Crystal, Case, Functional, Remark, Result
N on O's site with added H near the interface of amorphous SiO2 on amorphous InGaZnO4 (model 2), 1.5 Å into the amorphous InGaZnO4 from interface 1, TASK, one site in one model; one charge is only metastable; the glass itself may hold the carrier; the passivant doesn't stay bonded at the defect; the same calculation in HSE06 missed its lab check, transition level above valence band of amorphous InGaZnO4 (+1/0) -0.49 eV
melt-quenched amorphous InGaZnO4 (quench rate 270 K/ps), "Zn atom (bonded to 4 O; 2.87 Å from the defect) at interstitial H (charge +1; as a hydroxyl; nearest metals Zn at 2.5 Å, Ga at 2.6 Å, In at 2.6 Å, Zn at 2.9 Å and In at 3.1 Å)", LAK on r2SCAN geometries, such values missed their lab check; a learned potential made the glass, quadrupole coupling C_Q of ⁶⁷Zn 32.3 MHz
a-In–Ga–Zn–O with cation ratio In:Ga:Zn = 1:3:2, "O atom (bonded to 2 In and 1 Zn; 3.63 Å from the defect) at an O vacancy (charge +2; the missing O was bonded to 1 In, 1 Ga and 1 Zn; nearest metals Zn at 2.4 Å, In at 2.9 Å, Ga at 3.2 Å, Ga at 3.3 Å and Ga at 3.4 Å)", LAK on r2SCAN geometries, such values missed their lab check; a learned potential made the glass, quadrupole coupling C_Q of ¹⁷O 4.55 MHz
anatase titanium dioxide, iridium replacing titanium, HSE06, -, zero phonon line (electron capture at charge +2) 2.02 eV; relaxation energy (electron capture at charge +2) 0.74 eV; mean phonon energy (electron capture at charge +2) 84 meV; lower bound on the Huang Rhys factor (electron capture at charge +2) 8.8; classical barrier to nonradiative capture (electron capture at charge +2) 0.55 eV; emission peak if radiative (electron capture at charge +2) 1.28 eV
N in place of one Al atom in the top plane of the Al-terminated θ-CuAl2(001) surface, N relaxes off the site, BEEF-vdW on rescaled rev-vdW-DF2 geometries, "the same calculation in rev-vdW-DF2 missed its lab check on pure metals; reference state: metastable, as a structure with a displaced host atom lies lower", "segregation energy (from the like site 4.7 Å deep, negative if this site is favored) -0.54 eV"
the gas-phase dissociative ionization e⁻ + InMe2(GeH3) → InMe2 + GeH3⁺ + 2 e⁻, -, ωB97M-V//ωB97X-D3(BJ), not checked against measurements, thermochemical threshold energy at 0 K 10.51 eV
aqueous [TaBr(OH)4(H2O)] complex, "distorted octahedral, singlet", ωB97M-V/SMD//B3LYP-D4 with no outer waters, -, Wiberg bond order from Ta to Br 0.52; lowest Wiberg bond order from Ta to hydroxide 0.91; highest Wiberg bond order from Ta to hydroxide 0.96; Wiberg bond order from Ta to water 0.27
Rh (rhodium), -, RPBE + Boltzmann transport with electron-phonon scattering, -, "phonon-limited resistivity at 295 K 4.95 μΩ cm; electron mean free path at 295 K, as ρλ over the phonon-limited resistivity 6.68 nm"
a-In–Ga–Zn–O with cation ratio In:Ga:Zn = 10:1:1, "O atom (bonded to 3 In and 1 Ga; 2.97 Å from the defect) at interstitial H (charge -1; as a hydroxyl; nearest metals In at 2.6 Å, In at 2.7 Å, In at 2.7 Å, In at 2.8 Å and In at 2.9 Å)", LAK on r2SCAN geometries, "such values missed their lab check; a learned potential made the glass; it may ionize in a larger cell; metals trap two of the electrons, and in HSE06 such forms are almost never as stable as charge +1", quadrupole coupling C_Q of ¹⁷O -2.29 MHz
aqueous cleavage of the Si-N bond of Si(NH2)2F-NHSiH3 (a cluster model of silicon nitride) by water (helped by acetic acid), "3 further explicit waters, etchant at 1 mol/L, an alternative to the lowest path found, associative path", ωB97M-V/C-PCM//B3LYP-D4, this method missed its lab check; ωB97M-V's Si-N barriers are far below those from measured etch rates, Gibbs energy barrier at 25 °C (largest rise from the reactants or any minimum reached first) 42.3 kJ/mol
self-trapped hole center in the peroxide configuration (q = +2) in amorphous In-Ga-Zn oxide (2:3:1 cation ratio), "on atoms within a few Å of an O site at the top of the valence band, originally bonded to Ga at 1.90 Å, Zn at 1.96 Å, In at 2.09 Å", r²SCAN, "a learned potential made the glass; not checked against measurements, and a related check on crystals missed; a single hole may be bound too weakly; one site in one model; the holes would rather be in the valence band", effective correlation energy U -0.27 eV
yttrium-doped wurtzite AlN (8.33% of cation sites), "stress-free, one quasi-random Al44Y4N48 cell", r2SCAN+rVV10, -, mean Born effective charge of Al (perpendicular to c) 2.55 e; mean Born effective charge of Al (along c) 2.70 e; mean Born effective charge of Y (perpendicular to c) 3.20 e; mean Born effective charge of Y (along c) 3.35 e; mean Born effective charge of N (perpendicular to c) -2.61 e; mean Born effective charge of N (along c) -2.76 e